DFT results

DFT (r2SCAN) run on a-InGaZnO₄, Ga atom (bonded to 5 O; 3.10 Å from the defect) at interstitial H (charge +1; as a hydroxyl; nearest metals Zn at 2.3 Å, Zn at 2.3 Å, Zn at 2.5 Å, In at 2.6 Å and Ga at 2.9 Å) (remark: not checked against measurements; a learned potential made the glass; without the cell's charged background, about 0.2 eV higher per unit of positive charge; with the core hole its sign may differ) finished: Ga 1s binding energy shift without final-state effects, relative to the Ga average in the defect-free film = 0.41 eV, initial-state Ga 1s core-level binding energy shift relative to the same atom in the defect-free structure = 0.08 eV